Computed values

1. conversion of adsorbed H<sub>2</sub>O to adsorbed OH plus adsorbed hydrogen on Ru(10-15) covered beforehand by 1.2 DMBD per nm², 1.69 nm² cell, dmbd: 2,3-dimethylbutadiene: harmonic transition-state theory on rev-vdW-DF2 (remark: this method missed its lab check on clean surfaces' barriers) log10 of the forward rate constant in s⁻¹ (200 °C) 9.5, log10 of the forward rate constant in s⁻¹ (300 °C) 10.1, log10 of the forward rate constant in s⁻¹ (400 °C) 10.5, log10 of the backward rate constant in s⁻¹ (300 °C, per site at unit coverages) 1.3
2. the reaction Rh(acac)(cod)* + O* → Rh(cyclo[CH2CH2CHCHCH2CHCHCH])(acac)* + OH* on Rh(111) precovered with 5.1 O per nm², 1.57 nm² cell, acac: acetylacetonate, cod: 1,5-cyclooctadiene: harmonic transition-state theory on r2SCAN+rVV10//rev-vdW-DF2 (remark: the same calculation in rev-vdW-DF2 missed its lab check on clean surfaces' barriers; the slab's lower magnetic state isn't used; may be too fast, as any rise to the separated fragments isn't counted) log10 of the forward rate constant in s⁻¹ (200 °C, per site at unit coverages) -0.3, log10 of the forward rate constant in s⁻¹ (300 °C, per site at unit coverages) 2.0, log10 of the forward rate constant in s⁻¹ (400 °C, per site at unit coverages) 3.6
3. bond cleavage in CH<sub>3</sub>CH<sub>2</sub>I* to yield CH<sub>2</sub>CH<sub>2</sub>I* and H* on Ir(111) with an acetylacetonate adlayer of 3.1 ligands nm⁻², 1.61 nm² cell, acac: acetylacetonate: harmonic transition-state theory on RPBE//rev-vdW-DF2 (remark: the layer has a lower arrangement that the search missed; the barrier may be too high, as the path starts above the reactants' lowest state; the layer rearranges into a higher form than its reference, and a lower one may exist; the search may have missed a lower arrangement of the layer; the reactant is unbound in this method, so this means little) log10 of the forward rate constant in s⁻¹ (200 °C) -12.1, log10 of the forward rate constant in s⁻¹ (300 °C) -7.9, log10 of the forward rate constant in s⁻¹ (400 °C) -4.9
4. the reaction NH3* + F* → NH2* + HF* on Al/Ru-terminated RuAl(110): harmonic transition-state theory on optB88-vdW//rev-vdW-DF2 (remark: the same calculation in rev-vdW-DF2 missed its lab check on barriers) log10 of the forward rate constant in s⁻¹ (200 °C, per site at unit coverages) -1.2, log10 of the forward rate constant in s⁻¹ (300 °C, per site at unit coverages) 1.0, log10 of the forward rate constant in s⁻¹ (400 °C, per site at unit coverages) 2.6, log10 of the backward rate constant in s⁻¹ (300 °C, per site at unit coverages) 10.3
5. reaction AlI3* → AlI2* + I* on Al-terminated θ-CuAl2(001) precovered with 2.2 dmap per nm², 1.83 nm² cell, dmap: 1-dimethylamino-2-propoxide: harmonic transition-state theory on rev-vdW-DF2 (remark: this method missed its lab check on clean surfaces' barriers; the surface itself rearranges; may be too fast, as any rise to the separated fragments isn't counted) log10 of the forward rate constant in s⁻¹ (200 °C) 11.5, log10 of the forward rate constant in s⁻¹ (300 °C) 11.7, log10 of the forward rate constant in s⁻¹ (400 °C) 11.9
6. HCOOH* dissociation to COOH* + H* on CH<sub>2</sub>CHCHCH<sub>2</sub>/Mo(110) with 1.8 CH<sub>2</sub>CHCHCH<sub>2</sub> species/nm², slab cell with a surface area of 1.12 nm²: harmonic transition-state theory on RPBE//rev-vdW-DF2 (remark: the layer has a lower arrangement that the search missed; the barrier may be too high, as the path starts above the reactants' lowest state) log10 of the forward rate constant in s⁻¹ (200 °C) 12.7, log10 of the forward rate constant in s⁻¹ (300 °C) 12.9, log10 of the forward rate constant in s⁻¹ (400 °C) 13.0, log10 of the backward rate constant in s⁻¹ (300 °C, per site at unit coverages) 5.6
7. reaction iPr-amd* → CH3CH(CH3)NCCH3* + CH3CH(CH3)N* on Al/Cu-terminated η2-CuAl(001) (axes b < c < a), iPr-amd: N,N'-diisopropylacetamidinate: harmonic transition-state theory on rev-vdW-DF2 (remark: this method missed its lab check on barriers) log10 of the forward rate constant in s⁻¹ (200 °C) 1.1, log10 of the forward rate constant in s⁻¹ (300 °C) 3.1, log10 of the forward rate constant in s⁻¹ (400 °C) 4.5, log10 of the backward rate constant in s⁻¹ (300 °C, per site at unit coverages) 2.9
8. MoF<sub>6</sub>* + H* → MoF<sub>5</sub>* + HF* step on the (110) facet of tetragonal-phase MoSi<sub>2</sub> with Mo/Si termination: harmonic transition-state theory on r2SCAN+rVV10//rev-vdW-DF2 (remark: the same calculation in rev-vdW-DF2 missed its lab check on barriers; the saddle is only one stage's, and another may be higher; a lower path, on which other bonds change too, may exist; DFT didn't follow the whole path; the saddle is mainly another motion than the bond's breaking) log10 of the forward rate constant in s⁻¹ (200 °C, per site at unit coverages) -2.1, log10 of the forward rate constant in s⁻¹ (300 °C, per site at unit coverages) 0.7, log10 of the forward rate constant in s⁻¹ (400 °C, per site at unit coverages) 2.7, log10 of the backward rate constant in s⁻¹ (300 °C, per site at unit coverages) -3.8
9. the reaction SiH3CH3* → CH3* + SiH3* on Ni-terminated δ-Ni2Si(100) (axes b < a < c) precovered with 2.9 PF3 per nm², 1.05 nm² cell: harmonic transition-state theory on optB88-vdW//rev-vdW-DF2 (remark: the same calculation in rev-vdW-DF2 missed its lab check on clean surfaces' barriers; it may split as it lands; the barrier may be too high, as the path starts above the reactants' lowest state; the layer rearranges into a higher form than its reference, and a lower one may exist) log10 of the forward rate constant in s⁻¹ (200 °C) -1.3, log10 of the forward rate constant in s⁻¹ (300 °C) 1.1, log10 of the forward rate constant in s⁻¹ (400 °C) 2.8